Calculated properties

When monoclinic Ca4TeSF4 (space group C2/m) is calculated with r2SCAN, the mean distance from the Te site to its 6 nearest neighbours is 3.091 Å.